Simulation summary

Task: estimate the PET-OMAD-S (machine-learned potential) result for AlB2-type HfB2 in P6/mmm (+3% uniaxial strain along [11-20], other dimensions held).
Answer: strain-induced change in total energy 14.59 meV/atom and applied uniaxial stress (σ > 0 for tension) 15.45 GPa

Q: What does WC give for zinc-blende AlN (biaxial ε∥ = +3%, (001) plane)?
A: The strain-induced change in total energy is 14.02 meV/atom and the half-trace of the in-plane stress tensor (compression negative) is 7.040 GPa.

Q: What does PET-OMat-S+D3(BJ) (machine-learned potential) give for Pt1 S4 Sn1 in P-3m1, no. 164 (+1.5% uniaxial strain parallel to [1-100])?
A: The strain-induced change in total energy is 1.818 meV/atom and the applied uniaxial stress (σ > 0 for tension) is 1.979 GPa.

Q: What does PBEsol give for Hg1 S4 Te2 Zn5 in R3, no. 146 (applied [11-20]–[0001] shear of +1.5%)?
A: The strain-induced change in total energy is 0.346 meV/atom and the stress in shear is 0.322 GPa.

Task: estimate the PET-OMat-S (machine-learned potential) result for Au3 Li1 Y4 in P4/mmm, no. 123 (biaxial ε∥ = -1.2%, (001) plane).
Answer: strain-induced change in total energy 1.779 meV/atom and half-trace of the in-plane stress tensor (compression negative) -0.993 GPa

Q: What does Tersoff (force field) give for zinc-blende BeO (biaxial ε∥ = +2%, (110) plane)?
A: The strain-induced change in total energy is 9.287 meV/atom and the half-trace of the in-plane stress tensor (compression negative) is 9.689 GPa.

Q: What does PET-OMat-S (machine-learned potential) give for Al3 In1 P2 Sb2 in R3m, no. 160 (biaxial ε∥ = +1.5%, (0001) plane)?
A: The strain-induced change in total energy is 4.530 meV/atom and the half-trace of the in-plane stress tensor (compression negative) is 1.761 GPa.

Task: estimate the PET-OMAD-S (machine-learned potential) result for Lu1 Na1 O2 in P6_3/mmc, no. 194 (+2% uniaxial strain parallel to [1-100]).
Answer: strain-induced change in total energy 4.338 meV/atom and applied uniaxial stress (σ > 0 for tension) 5.149 GPa

Task: estimate the PBEsol result for Al1 Ga4 In1 Sb6 in P3m1, no. 156 (-1.5% uniaxial strain parallel to [11-20]).
Answer: strain-induced change in total energy 1.362 meV/atom and applied uniaxial stress (σ > 0 for tension) -1.070 GPa

Q: What does CHGNet 0.3.0 (machine-learned potential) give for InGa3PAs3 in R3m (+2% uniaxial strain along [1-100])?
A: The strain-induced change in total energy is 0.875 meV/atom and the applied uniaxial stress (σ > 0 for tension) is 0.511 GPa.

Task: estimate the PBEsol result for Cu2 I4 Zn1 in I-42m, no. 121 (uniaxially strained by +2% along [100], zero transverse strain).
Answer: strain-induced change in total energy 1.234 meV/atom and applied uniaxial stress (σ > 0 for tension) 0.651 GPa

Q: What does LDA give for MgAl2O4 spinel in Fd-3m (+2% uniaxial strain along [110])?
A: The strain-induced change in total energy is 2.955 meV/atom and the applied uniaxial stress (σ > 0 for tension) is 5.247 GPa.

Task: estimate the PET-OMAD-S+D3(BJ) (machine-learned potential) result for orthorhombic Bi2SiO5 in Cmc2_1, no. 36 (uniaxially strained by -3% along [100], zero transverse strain).
Answer: strain-induced change in total energy 5.563 meV/atom and applied uniaxial stress (σ > 0 for tension) -4.449 GPa

Task: estimate the MACE-MPA-0 (machine-learned potential) result for La1 S4 Sc3 in Pm-3m, no. 221 (biaxial ε∥ = +1.5%, (001) plane).
Answer: strain-induced change in total energy 5.757 meV/atom and half-trace of the in-plane stress tensor (compression negative) 2.913 GPa

Task: estimate the SCAN+rVV10 result for AlNbO4 in Cmmm (+3% uniaxial strain along [100], other dimensions held).
Answer: strain-induced change in total energy 16.43 meV/atom and applied uniaxial stress (σ > 0 for tension) 17.20 GPa

Q: What does vdW-DF3-opt1 give for In1 La1 O3 in P6_3/mmc, no. 194 (-2% uniaxial strain parallel to [11-20])?
A: The strain-induced change in total energy is 2.653 meV/atom and the applied uniaxial stress (σ > 0 for tension) is -2.650 GPa.

Task: estimate the r2SCAN+D3(BJ)-ATM result for S3 Se3 Sn2 Zr1 in P3m1, no. 156 (biaxial ε∥ = -0.5%, (0001) plane).
Answer: strain-induced change in total energy 0.583 meV/atom and half-trace of the in-plane stress tensor (compression negative) -0.762 GPa

Task: estimate the r2SCAN result for Cl3 K2 Tl1 in Immm, no. 71 (biaxial ε∥ = +1%, (100) plane).
Answer: strain-induced change in total energy 0.655 meV/atom and half-trace of the in-plane stress tensor (compression negative) 0.325 GPa

Task: estimate the PET-MAD-S 1.6+D3(BJ) (machine-learned potential) result for SrRu2O6 in P-31m (-4.5% biaxial strain in the (0001) plane, other dimensions held).
Answer: strain-induced change in total energy 60.30 meV/atom and half-trace of the in-plane stress tensor (compression negative) -16.99 GPa

Task: estimate the PET-OMAD-S+D3(BJ) (machine-learned potential) result for Hf2GeN4 in I-42d (+1.2% uniaxial strain along [001]).
Answer: strain-induced change in total energy 1.298 meV/atom and applied uniaxial stress (σ > 0 for tension) 2.838 GPa

Task: estimate the r2SCAN result for Ba2 Br6 K1 Na1 in R3, no. 146 (biaxial ε∥ = -1.5%, (0001) plane).
Answer: strain-induced change in total energy 1.182 meV/atom and half-trace of the in-plane stress tensor (compression negative) -0.316 GPa

Q: What does MACE-MPA-0+D3(BJ) (machine-learned potential) give for chalcopyrite CdGeAs2 in I-42d, no. 122 (+3% uniaxial strain parallel to [110])?
A: The strain-induced change in total energy is 3.552 meV/atom and the applied uniaxial stress (σ > 0 for tension) is 1.473 GPa.

Q: What does PBEsol give for B1 GaN (biaxial ε∥ = +3%, (110) plane)?
A: The strain-induced change in total energy is 26.42 meV/atom and the half-trace of the in-plane stress tensor (compression negative) is 14.45 GPa.

Q: What does PBEsol give for Ba2 O6 Sb1 Sc1 in Fm-3m, no. 225 (biaxial ε∥ = +1.5%, (001) plane)?
A: The strain-induced change in total energy is 5.718 meV/atom and the half-trace of the in-plane stress tensor (compression negative) is 4.314 GPa.

Task: estimate the EAM (force field) result for Mo2 W1 in P-1, no. 2 (biaxial ε∥ = +1.5%, (010) plane).
Answer: strain-induced change in total energy 10.52 meV/atom and half-trace of the in-plane stress tensor (compression negative) 6.987 GPa

Q: What does HISS give for Cu1 Ge1 P1 S1 in R3m, no. 160 (applied [1-100]–[11-20] shear of +2.25%)?
A: The strain-induced change in total energy is 1.605 meV/atom and the stress in shear is 1.227 GPa.

Q: What does MS0 give for layered LiNbO2 (-1% uniaxial strain parallel to [11-20])?
A: The strain-induced change in total energy is 1.410 meV/atom and the applied uniaxial stress (σ > 0 for tension) is -4.293 GPa.

Q: What does r2SCAN+rVV10 give for Co1 Cs2 F1 S2 in P-3m1, no. 164 (+1.5% uniaxial strain parallel to [0001])?
A: The strain-induced change in total energy is 1.434 meV/atom and the applied uniaxial stress (σ > 0 for tension) is 1.430 GPa.

Task: estimate the PBEsol result for t-ZrO2 (+3% uniaxial strain parallel to [100]).
Answer: strain-induced change in total energy 6.835 meV/atom and applied uniaxial stress (σ > 0 for tension) 6.699 GPa

Task: estimate the r2SCAN result for hexagonal CdS (+1% uniaxial strain parallel to [0001]).
Answer: strain-induced change in total energy 0.427 meV/atom and applied uniaxial stress (σ > 0 for tension) 0.653 GPa

Task: estimate the LDA result for Ge1 Si2 in Imma, no. 74 (-3% biaxial (001) strain at constant perpendicular cell length).
Answer: strain-induced change in total energy 26.08 meV/atom and half-trace of the in-plane stress tensor (compression negative) -7.209 GPa

Task: estimate the PBEsol result for AgInGeSe4 in I-4 (+0.5% uniaxial strain along [001]).
Answer: strain-induced change in total energy 0.060 meV/atom and applied uniaxial stress (σ > 0 for tension) 0.152 GPa